First-principles data

Task: estimate the HSE result for NaAgCdPbO4 in I-4.
Answer: enthalpy of mixing ΔH_mix from the I-42m end members Ag2CdPbO4 and Na2CdPbO4 -5.431 meV per atom